Calculated properties

compound & space group & case & theory & remark & result \\
\hline
Eu$_2$H$_3$Br & P$\bar{3}$m1, No. 164 & (11$\bar{2}$0) surface, 7.9 Å thick film & DFT (PBEsol) & - & γ$_{surf}$ 0.6 J/m^2 \\
AlGa$_2$InP$_4$ & P3m1, No. 156 & (11$\bar{2}$0) surface, 9.8 Å thick film & r²SCAN+SOC & doubtful: it includes the strain energy of another functional's geometry & γ$_{surf}$ 0.7 J/m^2 \\
Ag$_5$Pt$_7$ & P2/m, No. 10 & (100) surface, 11.9 Å thick film & DFT (PBEsol) & - & density of states within about 0.2 eV of the Fermi energy 0.890 states/eV per atom \\
HgNO$_3$I & Pnma, No. 62 & - & HSE06+D3 & - & cell volume per atom 21 Å³ per atom \\
Bi$_3$Sc$_2$SbTe$_9$ & Cm, No. 8 & zirconium-for-bismuth substitution (ZrBi) (site 1 of 3), dopant: Zr, 16.7% & r²SCAN+D3(BJ) & - & net μ$_{spin}$ per cell 1 μB; highest spin magnetic moment among all atomic sites 0.600 μB \\
UB$_2$O$_6$ & - & 2D sheet & DFT (PBEsol) & - & electron affinity χ 5.4 eV \\
Sr2Pt3Zn6 & - & (10-10) film, about 13 Å thick (on the ordered crystal's own axes) & DFT (PBEsol) & - & work function 3.4 eV \\
Sn$_2$Sc$_6$O & P$\bar{3}$m1, No. 164 & - & r²SCAN+D3(BJ)-ATM & - & ΔH$_f$ -1.2 eV atom⁻¹ \\
In$_2$Cd$_2$O$_5$ & R3m, No. 160 & (11$\bar{2}$0) surface, 7.1 Å thick film & vdW-DF2 & - & computed direct band gap 0.569 eV \\
Ga$_5$CuPd$_6$ & P2/m, No. 10 & (001) surface, 6.1 Å thick film & HSE12s & - & computed band-gap energy 0.0 eV \\
Zn$_4$Pt$_5$Sc & P4/mmm, No. 123 & - & PET-OMat-S (machine-learned potential) & - & ΔH$_f$ -0.7 eV atom⁻¹ \\
RbI$_2$ & I4/mmm, No. 139 & - & DD-RSH-CAM & - & computed band-gap energy 3.6 eV \\
Ni$_5$Co$_4$ & I4/mmm, No. 139 & - & r²SCAN+rVV10 & - & density of states within about 0.2 eV of the Fermi energy 0.902 states/eV per atom; spin polarization near the Fermi level -70.09 %; highest spin magnetic moment among all atomic sites 1.974 μB \\
CuO$_2$Br & - & (11$\bar{2}$0)-oriented film, thickness: approx. 9 Å, indexing: ordered cell, substitution: Co for outermost Cu & HSE06 hybrid DFT & - & magnetic moment per atom 0.3 μ_B/atom \\
Sc$_2$AsSe & R$\bar{3}$m, No. 166 & (11$\bar{2}$0) surface, 5.7 Å thick film & HSE06 hybrid DFT & - & density of states within about 0.2 eV of the Fermi energy 0.341 states/eV per atom \\
PbGe3O8 & P2 & - & r2SCAN meta-GGA & - & theoretical density 7.474 g/cm^3; mean nearest-neighbor separation 1.885 Å; lattice parameter a 4.510 Å; unit-cell parameter b 5.496 Å; cell parameter along the c axis 4.963 Å; angle β between the conventional lattice vectors a and c 92.53 ° \\